First-principles data

We ran DFT-PBEsol on the (11-20) facet of rhombohedral Sc2InS in R3m (slab thickness = 8.8 Å) and found that its surface energy per unit area is 1.2 J/m^2.
We ran DFT-r2SCAN on neutral H_i in tetragonal FrNaH2 in P4/nmm (32-atom simulation cell, with respect to the elemental phases) (remark: doubtful: the cell's symmetry or starting geometry may have kept it from a lower structure) and found that its defect formation enthalpy ΔHf is 2.2 eV.